First-principles data

When L12 NbRu$_{3}$ (+1% [001] uniaxial strain) is calculated with HSE, the calculated VBM–CBM gap is 0.0 eV. When unstrained NbRu3 (phase not stated) is measured, the band gap is 0 eV (a metal, no gap).

When V$_{6}$PtCd in Pm$\bar{3}$ (fixed V$_{6}$PtIn cell) is calculated with r²SCAN, the calculated VBM–CBM gap is 0.0 eV.

When HfTi2S3 in P-62c is calculated with SCAN, the calculated VBM–CBM gap is 0.0 eV.

We ran r2SCANh on RbLaSSe in R3m (on the lattice of CsLaSSe) and found that its calculated VBM–CBM gap is 3.3 eV.